DFT results

Calculations on a (10-10)-oriented anti-CdI2-type Ta2C surface (8.1 Å slab) with PET-OMat-S (machine-learned potential) yield a surface energy of 3.22 J/m². With PBEsol, we obtain for the As_Se defect (next to 2 Sn and 1 Ti) in TiSn3S6Se2 (Cm, no. 8) (1 of 4 replaced) a substitution energy of 1.66 eV.